[r²SCAN] Ag2HgGeSe4 (space group I-4): magnetic moment = 0.00 μB per atom